DFT results

[r2SCAN+D3(BJ)-ATM] Nb4InTe4Se4 in F-43m, (001) surface, 16.5 Å film: work function = 5.1 eV
[PBEsol] MgLa2IrO6 in P21/c, (010) surface, 5.6 Å film: work function = 4.4 eV
[r2SCAN+rVV10] (110) TiTaWRu surface in P4mm, tetragonal, 4.4 Å film: work function = 4.6 eV
[MVS] (001) TiW₂ surface in I4/mmm, tetragonal, 4.7 Å film: work function = 3.5 eV
[PBEsol+D3(BJ)] (100) BaGaAl surface in P4/nmm, tetragonal, 11.1 Å film: work function = 2.8 eV
[PBEsol] (311) L12 Ag₃In surface, 6.2 Å film: work function = 4.2 eV
[HSE06] (110) HfTa₃Si₂ surface in Fmm2, orthorhombic, 4.4 Å film: work function = 4.0 eV
[BEEF-vdW] (100) BaIrRhSi₂ surface in I4̄m2, tetragonal, 8.2 Å film: work function = 3.9 eV
[HISS+SOC] (100) Ti₂Pt₂Pd surface in P4/mbm, tetragonal, 10.9 Å film: work function = 4.4 eV
[r2SCAN] (100) Mo₂As₃ surface in P2₁/m, monoclinic, 12.0 Å film: work function = 5.2 eV
[MGGAC] (010) Sn₃Si₆C surface in Imm2, orthorhombic, 5.9 Å film (remark: doubtful): work function = 4.9 eV
[r2SCAN+SOC] (010) IrIn surface in C2/m, monoclinic, 8.9 Å film: work function = 4.7 eV
[mTASK] (101̄0) Mg₂Si surface in P6̄2m, hexagonal, 12.2 Å film: work function = 2.9 eV
[r2SCAN+D3(BJ)] BaPdIn in P-62m, (10-10) surface, 6.7 Å film: work function = 2.2 eV
[r2SCAN] Y₂PtSi, thin (001)-oriented layer, about 7 Å thick (on the ordered crystal's own axes): work function = 2.5 eV
[r2SCAN] (101̄0) Y₃As₂Bi surface in P3̄m1, trigonal, 3.6 Å film: work function = 3.8 eV
[PBEsol] (100) Ca₂AlF₈ surface in C2/m, monoclinic, 8.8 Å film: work function = 7.7 eV
[r2SCAN] (001) WIr₂Al₈ surface in Immm, orthorhombic, 16.5 Å film: work function = 4.8 eV
[r2SCAN] Pd3Cu in Pm-3m, (111) surface, 11.0 Å film: work function = 5.1 eV
[r2SCAN] K₂PdS₂, thin (100)-oriented layer, about 9 Å thick: work function = 2.7 eV
[BLYP] (112̄0) LaNi₂In surface in R3̄m, rhombohedral, 11.1 Å film: work function = 2.8 eV
[HSE06] (100) Ta₄AlSi surface in I422, tetragonal, 9.3 Å film: work function = 3.7 eV
[r2SCAN+SOC] (112̄0) ScAu₂AgGa₂ surface in P3̄m1, trigonal, 4.4 Å film: work function = 4.4 eV
[rev-vdW-DF2] TiSe, (11-20) film, about 8 Å thick, with S for the outermost Se: work function = 3.8 eV